Crystal & Theory & Remark & Result \\
\hline
reaction Ir(CH2CHCHCH2)(Cp)* → Ir(CH2CHCCH2)(Cp)* + H* on Ir(111) & harmonic transition-state theory on RPBE//rev-vdW-DF2 & the reactant is unbound in this method, so this means little & log10 of the forward rate constant in s⁻¹ at 200 °C 10.4; log10 of the forward rate constant in s⁻¹ at 300 °C 11.0; log10 of the forward rate constant in s⁻¹ at 400 °C 11.4 \\
splitting of chemisorbed Al(CH$_3$)ClF into adsorbed Al(CH$_3$)F and a chlorine adatom on Al-terminated Al$_3$Ta(110) & harmonic transition-state theory on r²SCAN+rVV10//rev-vdW-DF2 & the same calculation in rev-vdW-DF2 missed its lab check on barriers & log10 of the forward rate constant in s⁻¹ at 200 °C 5.9; log10 of the forward rate constant in s⁻¹ at 300 °C 7.1; log10 of the forward rate constant in s⁻¹ at 400 °C 7.8; common logarithm of the rate constant of the back reaction in s⁻¹ per site, at 300 °C and unit coverages 11.6; base-10 logarithm of the reactive sticking coefficient at 300 °C 0.0 \\
CCHCHC(C)CCHO* fragmentation step giving CCHCHC(C)C* + HCO* on an Ru(0001) slab & harmonic transition-state theory on optB88-vdW//rev-vdW-DF2 & the same calculation in rev-vdW-DF2 missed its lab check on barriers & log10 of the forward rate constant in s⁻¹ at 200 °C 4.4; log10 of the forward rate constant in s⁻¹ at 300 °C 5.9; log10 of the forward rate constant in s⁻¹ at 400 °C 6.9; common logarithm of the rate constant of the back reaction in s⁻¹ per site, at 300 °C and unit coverages 7.3 \\
reaction of adsorbed Al(CH$_3$)$_3$Cl with adsorbed MoCl$_4$ to form adsorbed Al(CH$_3$)$_2$Cl and Mo(CH$_3$)Cl$_4$ on Mo(110) & harmonic transition-state theory on r²SCAN+rVV10//rev-vdW-DF2 & the same calculation in rev-vdW-DF2 missed its lab check on barriers; a pose with a barely broken bond is lower; only an estimate, as no saddle converged; a reactant or product has no intact minimum & log10 k$_{fwd}$ (s⁻¹ per site, unit coverages) at 200 °C 13.0; log10 k$_{fwd}$ (s⁻¹ per site, unit coverages) at 300 °C 13.1; log10 k$_{fwd}$ (s⁻¹ per site, unit coverages) at 400 °C 13.1 \\